Calculated properties

Compound & Case & Theory & Result \\
\hline
post-reactive complex for In(CH$_{3}$)F$_{2}$ + Al(CH$_{3}$)$_{3}$ → In(CH$_{3}$)$_{2}$F + Al(CH$_{3}$)$_{2}$F (ligand exchange, gas phase) & spin multiplicity 1 & ωB97X-D3(BJ) & In-F distance (bond that the reaction breaks) 2.20 Å; In-F Mayer bond order (bond that the reaction breaks) 0.27; Al-C distance (bond that the reaction breaks) 4.07 Å; Al-C Mayer bond order (bond that the reaction breaks) 0.00; In-C distance (bond that the reaction forms) 2.11 Å; In-C Mayer bond order (bond that the reaction forms) 1.10 \\
gas-phase proton-transfer reaction InF$_{3}$ + CH$_{3}$CH$_{2}$OH → In(CH$_{3}$CH$_{2}$O)F$_{2}$ + HF & - & ωB97X-D3(BJ) & In-F distance (reacting bond in the first reactant) 1.92 Å; In-F Mayer bond order (reacting bond in the first reactant) 0.91; Hirshfeld charge on the In in the first reactant 0.99 e; H-O distance (reacting bond in the second reactant) 0.96 Å; H-O Mayer bond order (reacting bond in the second reactant) 0.98 \\